First-principles data

cubic Cu$_{3}$Pt (#221) | OFR2 | volume per atom 12.4 Å3/atom
CuPdP (F-43m) | HSE | volume per atom 14.6 Å3/atom
trigonal Rb$_{2}$LiIrBr$_{6}$ (#164), (11$\bar{2}$0)-plane biaxial strain: +2.4% | GGA-PBEsol | volume per atom 30.7 Å3/atom
LaAl2LuO6 (P3m1) | GGA-PBEsol | volume per atom 12.3 Å3/atom
tetragonal Nb$_{5}$Mo$_{3}$ (#123) | optB86b-vdW | volume per atom 17.0 Å3/atom
tetragonal hafnium monosulfide (HfS) (#109) | r²SCAN | volume per atom 17.1 Å3/atom
orthorhombic Zr$_{2}$NbCo$_{2}$ (#71) | PET-OMat-S (machine-learned potential) | volume per atom 17.1 Å3/atom
hexagonal erbium disilicide (ErSi$_{2}$) (#191) | HSE (remark: not the ground state; doubtful) | volume per atom 18.6 Å3/atom